Computed values

amorphous In-Ga-Zn-O (In:Ga:Zn = 2:3:1), O atom (bonded to 2 In, 1 Ga and 1 Zn; to 2 In and 1 Zn without the defect; 3.14 Å from the defect) at an O vacancy (charge +2; the missing O was bonded to 3 In; nearest metals In at 2.2 Å, In at 2.4 Å, In at 2.7 Å, Ga at 2.8 Å and Zn at 3.3 Å) by HSE06 on r2SCAN geometries (remark: such values missed their lab check; a learned potential made the glass; the sign means little, as η is near 1) → oxygen-17 quadrupolar coupling C_Q -3.05 MHz
4H-SiC, pair made of boron incorporated on the silicon sublattice and germanium incorporated on the silicon sublattice (B_Si–Ge_Si), 4H polytype, charge 0, spin 1/2, on the hexagonal site of Si and the hexagonal site of Si, about C1 symmetry, nucleus: Si with 4 C at 1.86 to 1.89 Å, 1.86 Å from the atom with the most spin, the higher in isotropic coupling's size of 2 such by r2SCAN on HSE06 geometries (remark: the isotropic part lacks core polarization) → ²⁹Si isotropic hf coupling (Axx + Ayy + Azz)/3 25.9 MHz, axial spin-dipolar term b of the ²⁹Si A-tensor (A∥ = a_iso + 2b) 0.62 MHz
clean, distorted cubic TaN(100) surface, C atom (bonded to 3 H and C; one of 4 alike) of intact adsorbed Hf(NEtMe)4, surface coverage 0.65 nm⁻² by r2SCAN on r2SCAN+rVV10 geometries (remark: the thin slab distorts; the surface is metastable, as it has a lower form) → initial-state Bader charge of C (no core hole) 0.03 e, difference between the highest and lowest initial-state C 1s shifts of like atoms 0.38 eV
hexagonal Al1 N1 Ti2 in P6_3/mmc, #194, MAX phase, tensile loading along [10-10] under uniaxial-stress conditions by RPBE (remark: not checked against measurements) → engineering tensile strain at peak stress 25 %